rev-vdW-DF2 on r²SCAN+rVV10 geometries gives one H2 molecule in Si32C16O48H32 supercell representing OSG (SiCOH) with one CH2 bridge per three oxygen bridges (at one cell's lowest site, centred 2.84 Å from the nearest atom of the undisturbed glass, closest contact H to H 2.79 Å) (remark: not checked against measurements; the glass is a bond-switching model) a solution energy (relative to the free gas, negative if bound) of -0.11 eV.
optB86b-vdW on r²SCAN geometries predicts that a nickel-for-niobium substitution (Ni_Nb) in Nb2N (P-31m) (remark: not checked against measurements) has a heat of solution of nickel (references: bulk Ni and bulk Nb) of 2.34 eV.
r²SCAN on HSE06 geometries gives a copper-for-silicon substitution (Cu_Si) in zincblende Si0.5Ge0.5 (an ordered alloy, charge 0, spin 1/2, about Cs symmetry, nucleus: Cu with 4 Ge at 2.33 to 2.39 Å, part of the defect, 2.39 Å from the atom with the most spin) (remark: not the lowest state that a search found; not HSE06's ground state; probably depends on the cell's size; a mean over unlike nuclei or directions; sensitive to the k-mesh) a Voronoi spin population of the atom of 0.159 electrons.
r²SCAN-D4/SMD//B3LYP-D4 gives the aqueous reaction H2O + H10O7Si5 (SMILES O[Si]1(O)O[SiH2]O[SiH2]O[SiH2]O[SiH2]O1) → Si(OH)3(OSiH2OSiH2OSiH2OSiH2OH) (undissociated molecules at 1 mol/L in pure water, no explicit solvent) (remark: checked against only a few measurements) a reaction free energy at 25 °C of 21.4 kJ mol⁻¹.
PBE0-D3(BJ)//ωB97X-D3(BJ) predicts that dissociative electron capture by gaseous MnOF to give MnF + O⁻ (remark: not checked against measurements) has an Eth (thermochemical, 0 K) of 2.59 eV.
rev-vdW-DF2 on r²SCAN+rVV10 geometries gives single Mo atom on free-standing monolayer 1H-MoS2 with one S of the top layer substituted by O (remark: not checked against measurements; a trap on the path costs more to leave; from below, a trap on the path costs more to leave; assumes that the spin changes freely) a through-sheet diffusion barrier from above, starting at the landing site of 1.89 eV and an out-of-plane diffusion barrier across the sheet from the bottom side, from the landing site of 1.84 eV.
PBE0-D3(BJ) predicts that gaseous Ti(OMe)4(thf) (thf: tetrahydrofuran) has a minimum Ti-O distance from the central atom to a ligand of 1.798 Å, a longest center-to-ligand Ti-O distance of 2.356 Å, an IAO partial charge of the central Ti atom of 1.52 e and a Bader charge of the central Ti atom of 2.34 e.
r²SCAN ΔSCF on r²SCAN+rVV10 geometries predicts that a C atom (in CH3; bonded to 3 H, and to 3 Ru of the surface) of reacted ZnMe2 (split into CH3Zn (on Ru) and CH3 (on Ru)) on bare Ru(0001) (coverage 0.99 per nm²) (remark: its lab check passed, but had no case like this; other products may be lower) has a BE(C 1s) relative to the Fermi edge with single-line experimental calibration of 284.08 eV.
r²SCAN+rVV10 gives the reaction O-SnMe(NMe2)2* + H2O → O-SnMe(NMe2)(OH)* + HNMe2 (co-reactant's ligand exchange; following O-H* + SnMe(NMe2)3 → O-SnMe(NMe2)2* + HNMe2; the grafted Sn is bonded to two O of the surface) on a-InGaZnO4 with 6.9 OH/nm² (1.16 nm² cell) (remark: one patch of a glass that a learned potential made) a formed Sn-O bond length in the final state (FS) of 1.97 Å.
HSE06 gives a scandium-for-magnesium substitution (Sc_Mg) in rocksalt MgO (remark: this method missed its lab check on levels) a 0–0 transition energy for hole capture starting from charge state 0 of 6.27 eV, a Franck–Condon relaxation energy on hole trapping by the 0 charge state of 1.28 eV, a mean phonon energy ħω for hole capture at q = 0 of 78 meV, a Huang–Rhys factor (lower bound) for hole capture in the 0 charge state of 16.4, a ΔEb (classical, nonradiative hole capture, q = 0) of 4.86 eV and a peak emission energy Eem for hole capture at charge 0 (if radiative) of 4.99 eV.
HSE06 ΔSCF on r²SCAN+rVV10 geometries predicts that a C atom (in C3H7ClSi; bonded to 3 H and C) of the adsorbed product of the step O-Si(nPr)Cl2* + H → O-Si(nPr)Cl* + HCl (earlier: Si(nPr)Cl3 binds at O-H and loses Cl as HCl) on OH-terminated α-cristobalite SiO2(101) bearing 4.9 single Si–OH groups per square nanometer (coverage 0.61 per nm²) (remark: not checked against measurements; the product may have lower forms) has a core-level C 1s binding-energy shift (relative to C bonded to 3 H and C in gaseous Si(nPr)Cl3) of -0.66 eV.
PBEsol ΔSCF on r²SCAN+rVV10 geometries gives a surface O atom (bonded to 3 Al, and to Ta of the adsorbate; 1.7 Å below the adsorbate-free surface's top heavy atom) beside intact adsorbed TaF5 on a-Al2O3 (7.2 OH/nm²) (coverage 0.90 per nm²) (remark: its lab check passed, but had no case like this; one small patch, and a learned potential made the glass; the surface is metastable, as it has a lower form; a bond of the surface opens) a binding energy Eb of the oxygen 1s level with respect to the vacuum level of the surface without adsorbates (calibrated to one measured line) of 536.17 eV and a ΔEB(O 1s) relative to the substrate line of 0.12 eV.
PBE0-D3(BJ)/SMD//B3LYP-D4 gives the aqueous cleavage of the Si-C bond of SiF3-CH3 (a cluster model of a low-k organosilicate) by HF2⁻ (4 further explicit waters, etchant at 1 mol/L, associative path) (remark: this method missed its lab check; the change with temperature is unreliable) a log10 of the Eyring rate constant per bond (s⁻¹) at 80 °C and 1 M etchant of -5.8.
PBEsol on rescaled r²SCAN geometries gives a free-standing 0.47 nm diameter [110] nanowire of NiAl (Pm-3m) (6 atoms per repeat, as Al3Ni3) (remark: functionals differ widely on its moments; its moments gain little, and may vanish with more k-points) a density of states at the Fermi level of 0.733 states/(eV atom).
ωB97M-V/C-PCM//B3LYP-D4 gives the aqueous cleavage of the Si-O bond of SiF3-OSi(OH)3 (a cluster model of SiO2) by HF with H3O⁺ (3 further explicit waters, etchant at 1 mol/L, its parts already together, associative path) (remark: this method missed its lab check) a ΔG(separated reactants → adduct IM3) at 25 °C of 35.9 kJ mol⁻¹, a free energy of the Si–O bond-breaking transition state TS4 relative to the isolated reactants at 25 °C of 57.9 kJ mol⁻¹ and a Gibbs free energy change from the separated reactants to the product complex at 25 °C of 51.5 kJ mol⁻¹.
optB88-vdW//rev-vdW-DF2 gives the bond scission of adsorbed CH2C(O)CHC(CH)O that gives CH2C(O)CHC(C)O* and H* on rhodium (211) (remark: the same calculation in rev-vdW-DF2 missed its lab check) an activation energy from the adsorbed reactant of 0.69 eV.